crystal & space group & theory & result \\
\hline
Zr2TaC3 & Pnma, orthorhombic & r²SCAN & elastic constant (C44) 188 GPa; elastic constant (C55) 220 GPa; elastic constant (C66) 188 GPa \\
GaIrSe3 & P21/m & r2SCAN+rVV10 & elastic constant (C11) 107 GPa; elastic constant (C12) 37.4 GPa; elastic constant (C13) 19.2 GPa; elastic constant (C22) 144 GPa; elastic constant (C23) 15.5 GPa; elastic constant (C33) 35.8 GPa \\
TaNbMo & I4mm & r²SCAN & elastic constant (C11) 358 GPa; elastic constant (C12) 138 GPa; elastic constant (C13) 149 GPa; elastic constant (C33) 326 GPa; elastic constant (C44) 34.8 GPa; elastic constant (C66) 38.2 GPa \\
Ca6Ag5Bi & Immm, orthorhombic & r²SCAN & elastic constant (C44) 20.1 GPa; elastic constant (C55) 17.7 GPa; elastic constant (C66) 24.7 GPa \\
NiRu3Ir12 & P4/mmm, tetragonal & r²SCAN & elastic constant (C11) 593 GPa; elastic constant (C12) 239 GPa; elastic constant (C13) 236 GPa; elastic constant (C33) 584 GPa; elastic constant (C44) 257 GPa; elastic constant (C66) 275 GPa \\
CuAuF4 & P-1 & r²SCAN & elastic constant (C45) -6.2 GPa; elastic constant (C46) 0.9 GPa; elastic constant (C56) -0.2 GPa \\
CaTe2O5 & Pbcn, orthorhombic & r²SCAN & elastic constant (C11) 71.5 GPa; elastic constant (C12) 25.8 GPa; elastic constant (C13) 44.3 GPa; elastic constant (C22) 80.8 GPa; elastic constant (C23) 25.5 GPa; elastic constant (C33) 59.8 GPa \\
Ba2Sr3CaS6 & C2/m, monoclinic & r2SCAN+rVV10 & elastic constant (C11) 93.4 GPa; elastic constant (C12) 27.4 GPa; elastic constant (C13) 36.1 GPa; elastic constant (C22) 92.5 GPa; elastic constant (C23) 35.6 GPa; elastic constant (C33) 84.1 GPa \\